Calculated properties

formula, case, theory, remark, result
otherwise H-terminated Si(110), "band of the Ge-H stretch of GeH bonded to three Si (one mode per cell) at the reacting site before the step Cl* + H* → HCl(g) (at two bonded surface atoms (Si-Cl and Ge-H)), cell covering 1.3 square nanometres", r²SCAN+rVV10, -, mean bond distance of the stretching bonds 1.540 Å; bond-parallel Cartesian force constant k_∥ between the two bonded atoms 14.9 eV/Å²
low-cristobalite SiO2(101) (single-silanol coverage: 4.9 nm⁻²), "band of the N-H stretch of NH bonded to Hf and N (one mode per cell) at the reacting site after the step O-HfCl3* + N2H4 → O-HfCl2(NHNH2)* + HCl (earlier: HfCl4 binds at O-H and loses Cl as HCl), cell covering 1.6 square nanometres", GGA-PBEsol, the product may have lower forms, mean bond distance of the stretching bonds 1.025 Å